First-principles data

CoCuSi2 (space group Pmn2_1), -2.25% biaxial strain parallel to (100) by PBE (remark: doubtful) -> strain normal to the (100) plane 2.804 %